DFT results

Calculations on the (100) surface of MgBiS2Br [C2/m] (18.9 Å film) with HISS yield an EA of 3.74 eV.
With HISS+SOC, we obtain for a sheet of PdTeO3 [P21/m] (1 layer) an EA of 2.62 eV.
Calculations on the (100) orthorhombic InGaNSb surface [Pmn2<sub>1</sub>] (5.7 Å thick) with PBEsol yield an EA of 4.37 eV.
With LDA, we obtain for a nanosheet of trigonal PtSSe [P-3m1] (2 monolayers) (remark: doubtful) an EA of 5.53 eV.
Calculations on a (11-20)-oriented surface of trigonal lead cadmium tin sulfide (PbCdSnS<sub>3</sub>) [P3m1] (6.0 Å thick) with HSE06 yield an EA of 4.04 eV.
Calculations on a (11-20)-oriented surface of hexagonal gold copper gallium oxide (AuCuGa<sub>2</sub>O<sub>4</sub>) [P-6m2] (7.5 Å thick) with PBEsol yield an EA of 4.45 eV.
Calculations on the (100) tetragonal AgSbS<sub>2</sub> surface [P4mm] (8.2 Å thick) with WC yield an EA of 4.54 eV.
With HSE06, we obtain for the (10-10) 4H-SiC surface (slab thickness 5.3 Å, H-passivated) an EA of 1.46 eV.
With HSE06, we obtain for a (100)-oriented surface of orthorhombic barium calcium sulfide (Ba<sub>2</sub>CaS<sub>3</sub>) [Immm] (6.4 Å thick) an EA of 2.03 eV.
Calculations on the (010) monoclinic Cu<sub>2</sub>CdGeSeTe<sub>3</sub> surface [Cm] (12.8 Å thick) with N12 yield an EA of 4.30 eV.
With rVV10, we obtain for a nanosheet of rhombohedral titanium chloride (TiCl<sub>2</sub>) [R3m] (4 monolayers) (remark: doubtful) an EA of 3.73 eV.
With PBEsol, we obtain for a neutral Mo vacancy defect (v<sub>Mo</sub>) in a sheet of MnTeMoO<sub>6</sub> (calculated in a cell of 36 atoms) (remark: doubtful) an EA of 4.98 eV.